{"compound": "Hf3InC2", "space_group": "P63/mmc", "system": "partner: Cu(111)", "method": "r²SCAN+rVV10", "interfacial adhesion work W_adh with Cu(111) at the r²SCAN+rVV10 level [J m-2]": 4.19, "r2SCAN+rVV10 wetting ratio with Cu(111)": 1.13}
{"compound": "Hf2PtBe3", "space_group": "P63/mmc", "system": "partner: Cu(111)", "method": "r²SCAN+rVV10", "interfacial adhesion work W_adh with Cu(111) at the r²SCAN+rVV10 level [J m-2]": 4.22, "r2SCAN+rVV10 wetting ratio with Cu(111)": 1.13}
{"compound": "hexagonal B₆Ta₂Zr", "space_group": "P6/mmm, hexagonal", "system": "partner: Cu(111), face: (0 0 1)", "method": "r²SCAN+rVV10", "interfacial adhesion work W_adh with Cu(111) at the r²SCAN+rVV10 level [J m-2]": 4.54}
{"compound": "Hf4Ta2AlC5", "space_group": "P63/mmc", "method": "r²SCAN+rVV10", "interfacial adhesion work W_adh with Cu(111) at the r²SCAN+rVV10 level [J m-2]": 4.19}
{"compound": "tetragonal C₆F₂LiTa₆", "space_group": "P4̄m2, tetragonal", "system": "partner: Cu(111)", "method": "r²SCAN+rVV10", "interfacial adhesion work W_adh with Cu(111) at the r²SCAN+rVV10 level [J m-2]": 0.45, "r2SCAN+rVV10 wetting ratio with Cu(111)": 0.12, "excess energy per unit area of the interface with copper (111) at the r²SCAN+rVV10 level [J m-2]": 2.16}